Simulation summary

Compound, Symmetry, System, Functional, Remark, Result
cubic GaCdRhIr, "F-43m, cubic", -, hybrid DFT (HSE06), -, calculated energy gap 0.00 eV
Ca2Sc3GaTe8, Pm, -, DFT (r2SCAN), without LO-TO splitting, highest phonon wavenumber at q = 0 (without LO–TO splitting) 265 cm⁻¹
tetragonal Lu2Ba3O6, "I4/mmm, tetragonal", -, DFT (LDA), -, volume 17.1 Å^3/atom
tetragonal Pd3Ti, "I4/mmm, tetragonal", -, DFT (r2SCAN), -, electronic density of states near the Fermi level (within about 0.2 eV) 0.463 states/eV per atom; mean carrier speed at the Fermi energy 3.884 10⁵ m/s
BaTiAs2, P63/mmc, on the lattice of BaHfAs2, PET-OMat-S (machine-learned potential), without LO-TO splitting, highest phonon wavenumber at q = 0 (without LO–TO splitting) 219 cm⁻¹
cubic ordered Mg0.75Zn0.25Se, "P-43m, cubic", -, PET-OMat-S (machine-learned potential), -, transverse elastic wave velocity in the polycrystal 2.265 km/s; elastic-constant Debye temperature T_D 254.7 K
orthorhombic PbSbO2Br, "Cmcm, orthorhombic", -, MACE-MPA-0 (machine-learned potential), -, volume 20.9 Å^3/atom
tetragonal AgRuSr2N, "P4/mmm, tetragonal", -, DFT-PBEsol, -, bulk modulus 72 GPa